First-principles data

According to r2SCAN meta-GGA, the (10-10) surface of NbReSi (P-62m) (11.8 Å film) (remark: doubtful: it includes the strain energy of another functional's geometry) has a surface energy γ of 2.69 J/m^2.